At the HISS + one-dimensional multiphonon theory with HSE06 coupling level, a substitutional Mg impurity at the Ga site in beta-Ga$_2$O$_3$ (Ga site type: 6 × O at mean 2.00 Å, spin polarization 1 μB at q = 0 and 0 μB at q = -1) (remark: the host also self-traps holes; this level is far from its measurements; from an extrapolated curve; near or past the s-wave limit, so it only shows fast capture; such values missed their lab check badly, and real capture can be far faster) shows a direct multiphonon hole capture cross-section at room temperature, charge state -1 of 2.6e-12 cm². According to HSE06 + one-dimensional multiphonon theory, a substitutional Te dopant in c-Si (overall spin moment 1 μB when the defect charge is +1, 0 μB when it is 0) (remark: from an extrapolated curve; other routes probably dominate; such values missed their lab check badly, and real capture can be far faster) has a direct NMP electron capture cross section, 300 K, charge state +1 of 4.5e-15 cm², a direct NMP electron capture cross section, 150 K, charge state +1 of 5.5e-15 cm², a direct NMP electron capture cross section, 450 K, charge state +1 of 4.7e-15 cm², a direct multiphonon rate coefficient for electron capture at room temperature into the defect with initial charge q = +1 of 9.2e-08 cm³/s and a thermal activation energy of σ$_n$ near 300 K, electron capture at q = +1 of 0.00 eV. According to DD-r2SCAN + one-dimensional multiphonon theory with HSE06 coupling, the vacancy-S pair (V$_\text{O}$–S$_\text{O}$) in α-quartz SiO$_2$ in #154 (overall spin moment 1 μB when the defect charge is +1, 0 μB when it is 0, metastable arrangement when it is +1) (remark: one charge is never the lowest (negative U); from an extrapolated curve; depends on where the coupling is taken; such values missed their lab check badly, and real capture can be far faster) has a direct multiphonon hole capture cross-section at room temperature, charge state 0 of 2.3e-22 cm². At the DD-r2SCAN + one-dimensional multiphonon theory with HSE06 coupling level, interstitial H in diamond (C) (overall spin moment 0 μB when the defect charge is +1, 1 μB when it is 0) (remark: from an extrapolated curve; other routes probably dominate; such values missed their lab check badly, and real capture can be far faster) shows a direct NMP electron capture cross section, 300 K, charge state +1 of 6e-24 cm².